Calculations on CrSnIrO6 (P42nm) with r2SCAN+U yield a bulk modulus B of 229 GPa. With r2SCAN+rVV10, we obtain for C32H28F6N8O4Zn (P-1) a bulk modulus B of 15 GPa. With DFT-r2SCAN, we obtain for ordered Ca2Mg0.5Zn0.5 (P4/mmm) a bulk modulus B of 24 GPa. Calculations on Zr3O3N2 (Cmc21) with DFT-r2SCAN yield a bulk modulus B of 183 GPa. Calculations on BiCuOTe (P4/nmm) with DFT-r2SCAN yield a bulk modulus B of 75 GPa. With DFT-r2SCAN, we obtain for Sc4RhAgAu2 (R-3m) a bulk modulus B of 115 GPa. With DFT-r2SCAN, we obtain for Ca5Pt2Ga (I4/mcm) a bulk modulus B of 44 GPa. Calculations on Sr4SnO6 (R-3c) with DFT-r2SCAN yield a bulk modulus B of 98 GPa. With DFT-r2SCAN, we obtain for Rh3GaAl2 (P4/mmm) a bulk modulus B of 216 GPa. With DFT-r2SCAN, we obtain for VNi6Zn (P4/mmm) a bulk modulus B of 217 GPa. With r2SCAN+rVV10, we obtain for Ba3Pt2 (R-3m) a bulk modulus B of 20 GPa. Calculations on Ba2PdO3 (Immm) with DFT-r2SCAN yield a bulk modulus B of 97 GPa.